crystal; symmetry; system; theory; remark; result
hafnium ruthenium antimonide (Hf2Ru3Sb2); R3m; (01-12)-oriented surface, Ru-terminated, with 2 Hf beneath; DFT-r2SCAN; -; E_vac − EF 3.96 eV
CuRhSiS4; Imma; (011) surface, ending in half a plane of Rh over Cu; DFT-r2SCAN; -; surface energy σ 0.98 J m⁻²
molybdic oxide-II; -; Sb_Mo defect; DFT-HSE06; -; "acceptor ionization energy (0/−1) 2.28 eV; Ec − ε(0/−1) 1.26 eV"
elemental silicon; -; O diffusing interstitially, q = 0; DFT-HSE06; At the highest saddle the closed shell isn't the lowest electronic state; Em (3D) 2.77 eV
Mg2ZnN2; I4/mmm; Al on Mg's site; DD-RSH-CAM; further charges may be stable; "ε(+1/0) − Ev 1.75 eV; donor ionization energy (+1/0) 0.04 eV"
3C-SiC; F-43m; interstitial Pd, in the growth that favours it most; r2SCAN with HSE06 band edges; further charges may be stable; ΔHf (EF = E_VBM + Eg/2) 8.51 eV
In2AsP; P-4m2; (100) surface, ending in InAs over InP, from the bulk band edges; DFT-HSE06; -; EA 4.46 eV
HgCuAgGeS4; I-4; Ag_Hg defect; r2SCAN with HSE06 band edges; -; "acceptor ionization energy (0/−1) 0.04 eV; Ec − ε(0/−1) 0.99 eV"
Ti2.5V1.5O7; P1; random-alloy phase; r2SCAN+U; -; "ΔH_mix -48.6 meV/atom; regular-solution interaction parameter -0.570 eV per shared site; net spin magnetic moment per atom 0.32 μB per atom; density 4.40 g/cm³; (V − V_Vegard)/V_Vegard 0.4 %"
iron aluminum silicide (Fe2AlSi); Pm-3m; (111)-oriented surface, terminated by 3 Fe, with Al3Si beneath; DFT-r2SCAN; -; E_vac − EF 3.90 eV
kukharenkoite-(La) (Ba2LaC3O9F); -; (100)-oriented surface, terminated by 2 O, with O beneath; DFT-r2SCAN; -; "energy of occupied surface states above the valence band maximum 0.16 eV; average surface stress (fxx + fyy)/2 (positive in tension) 1.0 N/m"
PKU-5 (Al4B6O15); -; neutral Al vacancy, site 9b at 0.02 0.77 0.06, Al-rich; DFT-r2SCAN; -; formation enthalpy 13.47 eV